Calculated properties

gaseous ReO2F, name: fluorodioxorhenium; ωB97X-D3(BJ); central atom–ligand distance d(Re–O) 1.673 angstrom; r(Re-F) 1.838 angstrom; fluorine–rhenium–oxygen angle 124 °; angle subtended at Re by two O atoms 112 °
gaseous ReO⁺, quintet, cation of: rhenium monoxide; ωB97X-D3(BJ) (remark: a ground state's spin is unsure); r(Re-O) 1.664 angstrom
gaseous Re(OH)2⁺, triplet, cation of: dihydroxorhenium; ωB97X-D3(BJ) (remark: a ground state's spin is unsure); central atom–ligand distance d(Re–O) 1.768 angstrom; angle subtended at Re by two O atoms 180 °
gaseous ReO(NMe2), name: (dimethylamido)oxorhenium; ωB97X-D3(BJ); r(Re-O) 1.678 angstrom; r(Re-N) 1.880 angstrom; nitrogen–rhenium–oxygen angle 133 °
gaseous ReOCl2⁺, triplet, cation of: dichlorooxorhenium; ωB97X-D3(BJ) (remark: a ground state's spin is unsure); r(Re-O) 1.637 angstrom; central atom–ligand distance d(Re–Cl) 2.171 angstrom; angle subtended at Re by two Cl atoms 120 °; chlorine–rhenium–oxygen angle 120 °
gaseous ReO3H, name: hydridotrioxorhenium; ωB97X-D3(BJ); central atom–ligand distance d(Re–O) 1.690 angstrom; r(Re-H) 1.670 angstrom; hydrogen–rhenium–oxygen angle 105 °; angle subtended at Re by two O atoms 114 °
gaseous ReO3I; PBE0-D3(BJ); central-atom-to-ligand Re-O distance 1.687 angstrom; central-atom-to-ligand Re-I distance 2.575 angstrom; IAO charge on the central Re 1.84 e; QTAIM charge on the central Re 2.60 e
gaseous ReO2F2⁺, singlet, cation of: difluorodioxorhenium; ωB97X-D3(BJ); central atom–ligand distance d(Re–O) 1.645 angstrom; central atom–ligand distance d(Re–F) 1.791 angstrom; angle subtended at Re by two F atoms 115 °; fluorine–rhenium–oxygen angle 109 °; angle subtended at Re by two O atoms 106 °